Task: estimate the r2SCAN result for polar orthorhombic (Pca21) HfO2 with Al on 6.25% of the cation sites and compensating vacancies on 1.56% of the O sites (stress-free, one quasi-random Hf30Al2O63 cell) (remark: not checked against measurements).
Answer: mean optical permittivity 4.60

Task: estimate the PBEsol result for Gd-doped tetragonal (P42/nmc) HfO2 with Gd on 6.25% of cation sites and compensating vacancies on 1.56% of O sites (epitaxial constraint: polar phase (001), biaxial strain -1%, orientation of lowest energy for this phase, 1 SQS, Hf30Gd2O63) (remark: not checked against measurements).
Answer: mean optical permittivity 5.13

Q: What does r2SCAN+rVV10 give for the P21/c monoclinic phase of HfO2 with Ge dopants occupying 18.8% of cation sites (zero stress, one Hf26Ge6O64 special quasirandom structure (SQS)) (remark: not checked against measurements; the monoclinic phase is strongly distorted)?
A: The mean optical permittivity is 4.50.

Task: estimate the PBEsol result for germanium-doped tetragonal-phase Hf0.25Zr0.75O2 (P42/nmc), doping level 3.12% of cation sites (zero stress, one Zr24Hf7GeO64 special quasirandom structure (SQS)) (remark: not checked against measurements).
Answer: mean optical permittivity 5.47

Q: What does r2SCAN+rVV10 give for Al-doped t-ZrO2 (P42/nmc) with 6.25% cation substitution, 1.56% charge-compensating and 1.56% uncompensated O vacancies per O site (zero stress, one Zr30Al2O62 special quasirandom structure (SQS)) (remark: not checked against measurements)?
A: The mean optical permittivity is 5.19.

Task: estimate the PBEsol result for polar orthorhombic (Pca21) ZrO2 with Mo on 12.5% of the cation sites and compensating vacancies on 6.25% of the cation sites (stress-free, one quasi-random Zr26Mo4O64 cell) (remark: not checked against measurements).
Answer: mean optical permittivity 5.68

Q: What does PBEsol give for Fe-doped tetragonal (P42/nmc) ZrO2 with Fe on 12.5% of cation sites and compensating vacancies on 3.12% of O sites (zero stress, one Zr28Fe4O62 special quasirandom structure (SQS)) (remark: not checked against measurements; the tetragonal cell is distorted, and is tetragonal only on average)?
A: The mean optical permittivity is 5.81.

Task: estimate the HSE06 result for Cd-doped tetragonal (P42/nmc) HfO2 with Cd on 6.25% of cation sites and compensating vacancies on 3.12% of O sites (zero stress, one Hf30Cd2O62 special quasirandom structure (SQS)) (remark: not checked against measurements; the tetragonal cell is distorted, and is tetragonal only on average).
Answer: mean optical permittivity 4.38

Q: What does PBEsol give for germanium-doped tetragonal-phase ZrO2 (P42/nmc), doping level 6.25% of cation sites (epitaxial constraint: polar phase (111), biaxial strain +1%, orientation of lowest energy for this phase, 1 SQS, Zr30Ge2O64) (remark: not checked against measurements)?
A: The mean optical permittivity is 5.48.

Task: estimate the r2SCAN+rVV10 result for Ca-doped t-Hf0.5Zr0.5O2 (P42/nmc) with 3.12% cation substitution, 1.56% charge-compensating and 3.12% uncompensated O vacancies per O site (zero stress, one Zr16Hf15CaO61 special quasirandom structure (SQS)) (remark: not checked against measurements).
Answer: mean optical permittivity 5.26

Task: estimate the LDA result for cerium-doped tetragonal-phase HfO2 (P42/nmc), doping level 6.25% of cation sites (epitaxial constraint: polar phase (001), biaxial strain 0%, orientation of lowest energy for this phase, 1 SQS, Hf30Ce2O64) (remark: not checked against measurements).
Answer: mean optical permittivity 5.38

Task: estimate the LDA result for tetragonal (P42/nmc) Hf0.5Zr0.5O2 with Mg on 3.12% of the cation sites and compensating vacancies on 1.56% of the O sites (clamped to the polar phase's (001) plane at +1% biaxial strain, in its own lowest orientation, one quasi-random Zr16Hf15MgO63 cell) (remark: not checked against measurements; the tetragonal cell is distorted, and is tetragonal only on average).
Answer: mean optical permittivity 5.25

Task: estimate the HSE06 result for tetragonal (P42/nmc) Hf0.5Zr0.5O2 with Al on 12.5% of the cation sites, Si on 6.25% of the cation sites and compensating vacancies on 3.12% of the O sites (stress-free, one quasi-random Hf13Zr13Al4Si2O62 cell) (remark: not checked against measurements; the tetragonal cell is distorted, and is tetragonal only on average).
Answer: mean optical permittivity 4.20

Q: What does LDA give for Yb-doped m-HfO2 (P21/c), 6.25 cat% Yb, with 1.56% compensating O vacancies (zero stress, one Hf30Yb2O63 special quasirandom structure (SQS)) (remark: not checked against measurements)?
A: The mean optical permittivity is 4.92.

Q: What does LDA give for calcium and molybdenum co-doped tetragonal-phase ZrO2 (P42/nmc), at 3.12% and 3.12% of cation sites, respectively (zero stress, one Zr30CaMoO64 special quasirandom structure (SQS)) (remark: not checked against measurements)?
A: The mean optical permittivity is 5.62.

Q: What does PBEsol give for polar orthorhombic (Pca2_1) ZrO2, La on 6.25% of cation sites, Y on 6.25% of cation sites, compensating O vacancies on 3.12% of O sites (zero stress, one Zr28La2Y2O62 special quasirandom structure (SQS)) (remark: not checked against measurements; the polar phase is strongly distorted)?
A: The mean optical permittivity is 5.34.